Simulation summary

[PBE0@PBE] tetragonal silicon disulfide(110) surface (I-42d), t_film = 11.4 Å: electron affinity = 3.60 eV
[GGA-PBE] Sn5SSe4 (R-3m), (11-20) surface, 8.4 Å film: electron affinity = 3.79 eV
[DFT-LDA] monoclinic zirconia(010) surface, t_film = 7.9 Å: electron affinity = 1.88 eV; vs measured: ZrO2 (phase not stated): electron affinity = 2.07 eV
[HSE06@PBE] In3Se2S (Cm), sheet, 2 layers: electron affinity = 4.34 eV